Simulation summary

With r2SCAN+rVV10, we obtain for NaLi2InP2 (space group No. 122) an E_f of -0.61 eV/atom.
With r2SCAN+rVV10, we obtain for NaCaIBr2 (space group No. 2) an E_f of -1.95 eV/atom.
Calculations on MnOs (space group No. 221) with r²SCAN yield an E_f of -0.05 eV/atom.
With r2SCAN+rVV10, we obtain for KNa2NiSi3 (space group No. 63) an E_f of -0.10 eV/atom.
With r²SCAN, we obtain for NaCu3Pb5 (space group P6/mmm) an E_f of 0.05 eV/atom.
Calculations on FeNiP4 (space group P21) with PBE yield an E_f of -0.48 eV/atom.
Calculations on CdBr2F8 (space group P4/mcc) with r2SCAN+rVV10 yield an E_f of -1.37 eV/atom.
With r2SCAN+rVV10, we obtain for ordered GaI0.5Cl3.5 (space group No. 5) an E_f of -1.12 eV/atom.
Calculations on rocksalt CuBr with r2SCAN+rVV10 yield an E_f of -0.18 eV/atom. When CuBr (sphalerite, F-43m) is measured, the formation enthalpy is -25.1 kcal/mol (298 K).
Calculations on La2Si3B (space group No. 44) with r2SCAN+rVV10 yield an E_f of -0.61 eV/atom.
With r2SCAN+rVV10, we obtain for TeCl4 (space group Fdd2) an E_f of -0.79 eV/atom. As measured, TeCl4 (C2/c) has a formation enthalpy of -326.4 kJ/mol (298 K).
With r²SCAN, we obtain for Tl5TaO5 (space group No. 36) an E_f of -1.51 eV/atom.
With r²SCAN, we obtain for ordered LiSb0.5As0.5 (space group No. 14) an E_f of -0.50 eV/atom.
With PBEsol, we obtain for Ta2SiTe2 (space group No. 160) an E_f of -0.27 eV/atom.
Calculations on ordered InI0.5Br0.5 (space group No. 59) with r²SCAN yield an E_f of -0.65 eV/atom.
With r²SCAN, we obtain for La2SiO4Te (space group Pbcm) an E_f of -3.24 eV/atom.
Calculations on Sc(CN2)F (space group No. 127) with HSE06 yield an E_f of -1.64 eV/atom.
With r2SCAN+rVV10, we obtain for NiAs-type ScTe an E_f of -1.36 eV/atom.
Calculations on Tl2SiF6 (space group No. 225) with r2SCAN+rVV10 yield an E_f of -2.89 eV/atom.
Calculations on rhombohedral BiI3 (space group No. 148) with r²SCAN yield an E_f of -0.54 eV/atom. Experiment gives it a formation enthalpy of -150.7 kJ/mol, or -0.3905 eV/atom (298 K).
With r²SCAN, we obtain for NaNdTi2O6 (space group Pmn21) an E_f of -3.29 eV/atom.
Calculations on Cu2CdGeS4 (space group Pc) with r2SCAN+rVV10 yield an E_f of -0.51 eV/atom.
Calculations on CaPO3F (space group No. 11) with r²SCAN yield an E_f of -3.06 eV/atom.
With r²SCAN, we obtain for LiTlO2 (space group No. 141) an E_f of -1.24 eV/atom.